First-principles data

Ge2SbAsTe5 (space group P3m1) (+1.5% biaxial strain in (0001), no Poisson relaxation) was studied in HSE06@PBE, where its calculated direct gap Eg,dir equals 0.599 eV. Within PBE0, Ca3AsSb (space group Pm-3m) (+2.4% uniaxial strain along [110], other dimensions held) is found to have a calculated direct gap Eg,dir of 1.518 eV. Within GGA-PBEsol, wurtzite SiGe (space group P63mc) (+1.2% uniaxial strain along [11-20]) is found to have a calculated direct gap Eg,dir of 0.240 eV. Within HSE03, HfRbCsI6 (space group F-43m) is found to have a calculated direct gap Eg,dir of 2.751 eV.